First-principles data

According to ωB97X-D3(BJ), gaseous Hf(SiMe3)(OMe)3 (name: trimethoxo(trimethylsilyl)hafnium) has a Hf–Si interatomic distance of 2.719 Å, a Hf–O interatomic distance (central atom to ligand) of 1.924 Å, a θ_O-Hf-O of 115 deg, a narrowest O–Hf–Si angle of 103 deg and a largest ∠O–Hf–Si of 104 deg.

At the ωB97X-D3(BJ) level, gaseous Hf(SiMe3)(OMe)3⁻ (doublet, anion of: trimethoxo(trimethylsilyl)hafnium) (remark: the ion is at best metastable) shows a Hf–Si interatomic distance of 2.768 Å, a shortest distance from the central hafnium atom to a ligand oxygen atom of 1.985 Å, a longest Hf–O distance from the central atom to a ligand of 1.990 Å, a smallest oxygen–hafnium–oxygen angle of 104 deg, a largest ∠O–Hf–O of 126 deg and a narrowest O–Hf–Si angle of 90 deg.